[DFT-PBEsol] Al3 O6 Ti1 (#146), neutral aluminum vacancy defect (Vac_Al) (site 3 of 3), simulation box of 40 atoms (remark: doubtful): DOS near EF (about ±0.4 eV) = 0.148 states/eV per atom, spin polarisation near the Fermi level = 68.58 %
[WC] rutile vanadium(IV) oxide, bismuth incorporated on the vanadium sublattice (Bi_V), 25% Bi doping, +2.4% biaxial strain in the (001) plane: DOS near EF (about ±0.4 eV) = 0.439 states/eV per atom, spin polarisation near the Fermi level = 78.96 %, total magnetization of the cell = 2.011 μB, largest on-site spin moment = 0.848 μB
[PBE+D3(BJ)] ordered PtS₀.₄Se₁.₆ (#164), neutral native platinum interstitial (Ptᵢ), simulation box of 45 atoms: DOS near EF (about ±0.4 eV) = 0.303 states/eV per atom
[DFT-PBEsol] ordered Ni₂Ge₀.₅Si₀.₅ (#31), neutral nickel vacancy defect (Vac_Ni) (site 2 of 4), simulation box of 24 atoms (remark: doubtful: the average over energy may be far from the value at the Fermi level itself, and can even change the other way): DOS near EF (about ±0.4 eV) = 0.440 states/eV per atom
[DFT-PBEsol] Ga1 Th2 (#140): DOS near EF (about ±0.4 eV) = 1.047 states/eV per atom
[DFT (r2SCAN)] C2 Nb1 Si1 (#6), tantalum incorporated on the niobium sublattice (Ta_Nb) (site 1 of 5), 10% Ta doping: DOS near EF (about ±0.4 eV) = 0.293 states/eV per atom
[DFT-PBE] Nb1 S4 Se4 W3 (#156), neutral selenium vacancy defect (Vac_Se) (site 3 of 4), simulation box of 36 atoms: DOS near EF (about ±0.4 eV) = 0.218 states/eV per atom
[LAK] ordered Ta₃Ge₀.₅Si₀.₅ (#200): DOS near EF (about ±0.4 eV) = 0.841 states/eV per atom
[DFT-PBEsol] BaFe2PAs (I4mm), Cs substituting for Ba, 1 in 5: DOS near EF (about ±0.4 eV) = 0.774 states/eV per atom
[PBE+D3] 1H-CaAlSi, germanium incorporated on the silicon sublattice (Ge_Si), 1/8 substitution: DOS near EF (about ±0.4 eV) = 0.333 states/eV per atom
[r2SCAN+SOC] Ge1 Si1 W1 (#38): DOS near EF (about ±0.4 eV) = 0.162 states/eV per atom
[revPBE] Nb2C (P-3m1), under -1% of biaxial strain in the (0001) plane: DOS near EF (about ±0.4 eV) = 0.479 states/eV per atom
[DFT (LDA)] WMoSi4 (Cmme), Ge substituting for Si (next to 1 Mo, 5 Si and 4 W), 12.5% Ge: DOS near EF (about ±0.4 eV) = 0.141 states/eV per atom
[DFT (r2SCAN)] Ti2AlN (P63/mmc), neutral O interstitial, 32-atom cell: DOS near EF (about ±0.4 eV) = 0.413 states/eV per atom
[r2SCAN+D3(BJ)] Th3 Y1 (#221), strontium incorporated on the thorium sublattice (Sr_Th), 1/24 substitution: DOS near EF (about ±0.4 eV) = 1.448 states/eV per atom
[DFT (LDA)] ordered In₀.₅Al₀.₅As₀.₅Sb₀.₅ (#156), tin incorporated on the antimony sublattice (Sn_Sb), 1/9 substitution: DOS near EF (about ±0.4 eV) = 0.114 states/eV per atom
[DFT-PBE] ordered Hf₁.₅Ti₀.₅CN (#99): DOS near EF (about ±0.4 eV) = 0.239 states/eV per atom
[DFT (r2SCAN)] Co2 Ni1 Si6 (#139), neutral silicon vacancy defect (Vac_Si) (next to 4 Co), simulation box of 45 atoms: DOS near EF (about ±0.4 eV) = 0.245 states/eV per atom
[DFT-PBE] CuSnO2 (P4/nmm), Li substituting for Cu, 25% Li: DOS near EF (about ±0.4 eV) = 0.308 states/eV per atom
[rev-vdW-DF2] ordered PbSnSe₂.₅S₀.₅, freestanding sheet: DOS near EF (about ±0.4 eV) = 0.354 states/eV per atom, alloy formation energy referenced to the corresponding PbSnSe₃ and PbSnS₃ sheets = 2.679 meV per atom
[DFT (LDA)] MgY2NiCu (Cmmm): DOS near EF (about ±0.4 eV) = 0.728 states/eV per atom
[rev-vdW-DF2] Hf1 Si1 V1 (#129), zirconium incorporated on the hafnium sublattice (Zr_Hf), 12.5% Zr doping: DOS near EF (about ±0.4 eV) = 0.484 states/eV per atom
[vdW-DF2] cubic nickel monoxide, neutral nickel vacancy defect (Vac_Ni), simulation box of 32 atoms (remark: doubtful): DOS near EF (about ±0.4 eV) = 0.514 states/eV per atom, total magnetization of the cell = 22.61 μB, largest on-site spin moment = 1.479 μB
[SCAN] C5 Ge1 Si6 (#1): DOS near EF (about ±0.4 eV) = 0.078 states/eV per atom
[WC] TiNi2Al (Fm-3m), neutral Ni vacancy, 32-atom cell: DOS near EF (about ±0.4 eV) = 0.771 states/eV per atom
[DFT-PBEsol] ordered NaMnP₀.₅As₀.₅ (#99), antimony incorporated on the phosphorus sublattice (Sb_P), 1/4 substitution: DOS near EF (about ±0.4 eV) = 0.602 states/eV per atom, spin polarisation near the Fermi level = -15.39 %, total magnetization of the cell = 13.17 μB, largest on-site spin moment = 1.666 μB
[revTPSS] B1 niobium(IV) carbide: DOS near EF (about ±0.4 eV) = 0.365 states/eV per atom
[DFT-PBEsol] WC-type MoN (P-6m2): DOS near EF (about ±0.4 eV) = 0.541 states/eV per atom
[WC] HfIr3Rh3As4 (Amm2): DOS near EF (about ±0.4 eV) = 0.511 states/eV per atom
[DFT-PBE] C1 Nb2 O1 (#189), hafnium incorporated on the niobium sublattice (Hf_Nb) (next to 3 C and 3 O), 5.56% Hf doping: DOS near EF (about ±0.4 eV) = 0.169 states/eV per atom
[DFT (r2SCAN)] Fe2Ni (I4/mmm), under -2% of biaxial strain in the (001) plane: DOS near EF (about ±0.4 eV) = 0.640 states/eV per atom, spin polarisation near the Fermi level = -57.49 %, largest on-site spin moment = 2.795 μB
[SCAN] O4 Ta1 Zr1 (#109): DOS near EF (about ±0.4 eV) = 0.431 states/eV per atom